Computed values

MnFeNiSn (F-43m) | DFT (r2SCAN) | average volume per atom 14 Å³ per atom
NiHfF6 (Fm-3m) | r2SCAN+U | valence-band separation E_v1 − E_v2 within the VBM spin channel 0.00 eV
CaMgNp2O8 (Cmmm) | r2SCAN+U | formation energy -3.1 eV per atom
CsKRe2O8 (R-3m) | r2SCAN shifted to the HSE06 gap | photon energy hν at the 1 per micron onset of direct absorption 6.05 eV | calculated blueshift of the absorption onset from the bandgap 0.10 eV | photon energy hν at the 10 per micron onset of direct absorption 6.05 eV | absorption coefficient at 589 nm from direct transitions 0.00 per μm | ideal PCE at 0.5 μm absorber thickness (direct transitions only) 0.0 %
PdPtCuIn (Pmmm) | DFT (r2SCAN) | L* (CIELAB colour) 82 | CIELAB red-green coordinate a* -1 | color parameter b* 4 | C* 4
Rb3NaBe2H8 (P-3m1) | DFT (r2SCAN) | 11 component of the elastic stiffness tensor in Voigt notation 45.0 GPa | 12 component of the elastic stiffness tensor in Voigt notation 13.9 GPa | 13 component of the elastic stiffness tensor in Voigt notation 7.9 GPa | 33 component of the elastic stiffness tensor in Voigt notation 41.2 GPa | 44 component of the elastic stiffness tensor in Voigt notation 12.1 GPa | 14 component of the elastic stiffness tensor in Voigt notation -2.9 GPa
MgNi2O4 (P-1) | r2SCAN+U | formation energy -1.5 eV per atom
MgRh2Sn2 (P4/mbm) | DFT (r2SCAN) | average Bader volume of Mg 6.7 Å3 | average Bader volume of Rh 21.3 Å3 | average Bader volume of Sn 20.3 Å3
Mn4SnSb3 (P-6m2) | DFT (r2SCAN) (remark: metallic, and in good metals electrons carry most of the heat) | ratio of bulk modulus to shear modulus 1.59 | speed of longitudinal sound waves 3.85 km/s | transverse wave speed c_T 2.25 km/s | Debye-averaged speed of sound 2.50 km/s | characteristic Debye temperature Θ 268 K | amorphous limit of the lattice thermal conductivity 0.60 W/m·K
Co5Ga4Ge (P4/mmm) | DFT (r2SCAN) | average Bader volume of Co 11.7 Å3 | average Bader volume of Ga 11.5 Å3 | average Bader volume of Ge 12.7 Å3
FeSnF4 (P-1) | r2SCAN+U | modulus of the Fe atomic spin moment with SO coupling 3.43 μB
Mg2GaAl (C2/m) | DFT (r2SCAN) | Al quadrupolar coupling constant C_Q (absolute value) 1.64 MHz | highest Al NQR frequency 0.490 MHz